| formula | space group | system | functional | result | measured |
|---|---|---|---|---|---|
| Sb2Se2Te | R-3m, #166 | +2% biaxial strain in the (0001) plane | PBE+D3(BJ) | a-axis lattice constant 4.191 Å; lattice parameter c 27.95 Å; mass per unit volume 6.199 g/cm3; average distance from each atom to its closest neighbor 2.899 Å; smallest first-neighbour distance of selenium 2.836 Å; longest Se–neighbour distance in the first coordination sphere 2.836 Å | unstrained Sb2Se2Te (hexagonal, R-3m): a = 4.12, c = 29.5 Å (single crystal, approximate, end of single-phase solid solution range) |
| cubic NiLaO3 | - | - | PBEsol | E_f -2.22 eV per atom | - |
| zinc-blende gallium(III) antimonide | - | +2% biaxial strain in the (001) plane | PBEsol | E(ε) − E(0) 5.164 meV atom⁻¹; average in-plane normal stress (+ tensile, − compressive) 1.535 GPa | - |
| In3P2As | Imm2, #44 | - | GFN1-xTB (tight binding) | configurational energy (Pmm2 ordering taken as zero) -2.110 meV atom⁻¹ | - |